First-principles data

With PBEsol, we obtain for (Bi, Na) co-doped BaZrO$_{3}$ perovskite (1 Bi and 1 Na on Ba sites per 8 f.u.) (most stable configuration found, stress-free, Pm symmetry, pseudocubic setting (a ≤ b ≤ c)) (remark: not checked against measurements; includes local shifts around the defects) an average Zr polar off-centering along a of 0.000 Å, a site-averaged Zr polar displacement δ$_{b}$ of 0.052 Å and a c component of the average Zr polar displacement of 0.054 Å.
Calculations on (N, F) co-doped SrZrO$_{3}$ perovskite (1 N and 1 F on O sites per 8 f.u.) (lowest-energy configuration found, zero stress, space group P1, pseudocubic axes with a ≤ b ≤ c) with r2SCAN+rVV10 (remark: not checked against measurements; includes local shifts around the defects) yield an average Zr polar off-centering along a of 0.010 Å, a site-averaged Zr polar displacement δ$_{b}$ of 0.008 Å and a c component of the average Zr polar displacement of 0.001 Å.